Calculated properties

Within r²SCAN, an O atom (bonded to 2 In and 1 Zn; 3.44 Å from the defect) at interstitial H (charge -1; as H on metal; nearest metals In at 1.7 Å, Ga at 2.4 Å, In at 2.6 Å, In at 3.1 Å and In at 3.2 Å) in amorphous InGaZnO4 (remark: not checked against measurements; a learned potential made the glass; usually not the lowest form at this charge; without the cell's charged background, about 0.2 eV higher per unit of positive charge; with the core hole its sign may differ) is found to have an initial-state contribution to the O 1s binding energy shift from the average over O atoms in the defect-free film of -0.33 eV and an initial-state O 1s core-level shift (CLS) from the same atom's binding energy in the pristine structure of 0.13 eV.